Simulation summary

- monoclinic Rh₂Te₂O₆(TeO₃) (Cc): r2SCAN magnetic moment 0.00 μB per atom
- orthorhombic Ge₂MoO₆ (Pbcn): r2SCAN+U magnetic moment 0.00 μB per atom
- tetragonal Cs₇LiPt₄Br₈Cl₁₆ (P4̄m2): HSEsol magnetic moment 0.00 μB per atom
- tetragonal Zn₄PS₂Cl (I4̄): HSE06 magnetic moment 0.00 μB per atom